Simulation summary

formula, case, theory, remark, result
"2×1 reconstructed Si₀.₅Ge₀.₅(100) surface, each dimer atom bearing one H, with O added at a density of 13.1 per square nanometre", "recoil ejection of H from the surface, outermost H coordinated to 1 O of the surface, kicked straight out along the normal, lateral cell area 1.22 nm², 0 K", r²SCAN molecular dynamics, not checked against measurements, outward kinetic energy left to the H once it has escaped (estimated after a recoil of 6.822 eV) 0.04 eV; outward kinetic energy left to the H once it has escaped (estimated after a recoil of 7.609 eV) 1.24 eV
"hydroxylated β-Ga2O3(010), with 5.8 terminal OH and 5.8 bridging OH per nm²", "recoil ejection of H from the surface, outermost H coordinated to 1 O of the surface, kicked straight out along the normal, lateral cell area 1.37 nm², 0 K", r²SCAN molecular dynamics, not checked against measurements, outward kinetic energy left to the H once it has escaped (estimated after a recoil of 5.703 eV) 0.14 eV; outward kinetic energy left to the H once it has escaped (estimated after a recoil of 7.821 eV) 2.34 eV
"rearranged form of amorphous HfO2 with F, then modified (added HF: 0.8 per nm²)", "recoil ejection of H from the surface, H coordinated to 1 O of the surface, topmost atom 2.64 Å higher, H kicked straight out along the normal, lateral cell area 1.19 nm², 0 K", r²SCAN molecular dynamics, not checked against measurements; a learned potential made the glass, outward kinetic energy left to the H once it has escaped (estimated after a recoil of 7.959 eV) 0.16 eV
"initially bare Mo(110), then modified (added H: 28.6 per nm²)", "recoil ejection of H from the surface, kick along the outward normal to the H atom, which has 1 H-Mo bond to the surface and is outermost, 0.84 nm² cell at 0 K", r²SCAN molecular dynamics, not checked against measurements, outward kinetic energy left to the H once it has escaped (estimated after a recoil of 2.838 eV) 0.08 eV; outward kinetic energy left to the H once it has escaped (estimated after a recoil of 4.105 eV) 1.36 eV